Calculations on CdZrCu4 in F-43m, no. 216 with HSE06 hybrid DFT yield a D(E) averaged from about 0.2 eV below to about 0.2 eV above EF of 0.122 states/eV per atom. With r2SCAN meta-GGA, we obtain for Ga4NAs3 in P3m1 a D(E) averaged from about 0.2 eV below to about 0.2 eV above EF of 0.059 states/eV per atom. With Stillinger-Weber (force field), we obtain for Zn3CdHgSeTe4 in Pm, no. 6 (+3% [010] uniaxial strain, lateral dimensions fixed) an E(ε) − E(0) of 6.599 meV atom⁻¹ and a uniaxial stress (+ tensile, − compressive) of 2.427 GPa. Calculations on Ca2HgC3N6 in C2/m, no. 12 (at the lattice parameters of Cd2HgC3N6) with HSE06 hybrid DFT yield a computed lowest direct bandgap of 3.253 eV. Calculations on MgZrCu4 in F-43m, no. 216 with GGA-PBEsol yield a D(E) averaged from about 0.2 eV below to about 0.2 eV above EF of 0.445 states/eV per atom. Calculations on Ga7AlTe3Se5 in P3m1, no. 156 (under biaxial strain of +1.5% in the (0001) plane) with r²SCAN+D3(BJ) yield an electron band mass of 0.14 m_0. With PET-OMat-S (machine-learned potential), we obtain for LaMnIn5 in P4/mmm, no. 123 (under biaxial strain of +1% in the (100) plane) an atomic volume of 25.7 Å³/atom. With rev-vdW-DF2, we obtain for Ti3VC2P2 in P-3m1, no. 164 (remark: doubtful: it includes the strain energy of another functional's geometry) an energy per atom referenced to the P3m1 atomic arrangement of -0.286 meV atom⁻¹. Calculations on AgBaOH in P4/nmm, no. 129 with GGA-PBEsol yield a formation energy of -1.18 eV atom⁻¹. Calculations on Na2SnF6 in P-31m with PET-MAD-S 1.6 (machine-learned potential) yield a polycrystalline shear modulus in the Voigt-Reuss-Hill approximation of 25.03 GPa, an isotropic Young's modulus in the Voigt–Reuss–Hill (VRH) scheme of 64.23 GPa, a single-crystal elastic constant C11 of 71.09 GPa, a single-crystal elastic constant C12 of 30.12 GPa, a single-crystal elastic constant C13 of 41.89 GPa and a single-crystal elastic constant C33 of 78.76 GPa. Calculations on CsRbRhCl4Br2 in I-4m2, no. 119 with MS-PBEl yield a D(E) averaged from about 0.2 eV below to about 0.2 eV above EF of 0.661 states/eV per atom, a spin polarisation of the electronic states near the Fermi level of -86.52 % and a largest local magnetic moment (spin contribution) of 0.553 μ_B. With PET-OMat-S (machine-learned potential), we obtain for In7N2P2Sb3 in R3m, no. 160 a single-crystal elastic constant C44 of 16.96 GPa, a ν (Hill average) of 0.349, a hardness (Vickers, empirical estimate) of 2.402 GPa, a longitudinal acoustic velocity (polycrystalline average) of 3.529 km s⁻¹, a shear sound speed (polycrystalline) of 1.699 km s⁻¹ and a Debye characteristic temperature from elastic data of 189.3 K. With GGA-PBEsol, we obtain for BaSrCa2Bi2O in I4mm, no. 107 a directional harmonic mean hole mass ⟨1/mh*⟩⁻¹ of 0.161 m_0. With PET-MAD-S 1.6 (machine-learned potential), we obtain for Mg4Au3Ge in R-3m, no. 166 a formation energy of -0.47 eV atom⁻¹. With HSE06 hybrid DFT, we obtain for RbOsF6 in R-3m, no. 166 (remark: doubtful) a directional harmonic mean hole mass ⟨1/mh*⟩⁻¹ of 6.550 m_0. Calculations on Cd4OTe3 in P3m1 with SevenNet-0 (machine-learned potential) yield an atomic volume of 30.9 Å³/atom.